First-principles data

crystal & space group & functional & result \\
\hline
trigonal HfTi$_3$In$_2$C$_2$ & P3m1 & DFT (r2SCAN) & DOS at E$_F$ with SOC 0.27 per eV per atom \\
tetragonal Ni$_7$GaSb$_2$As$_2$ & I4/mmm & DFT (r2SCAN) & arsenic 4p occupation number per atom 3.7; occupied As 4p band centre relative to E$_F$ -3.77 eV \\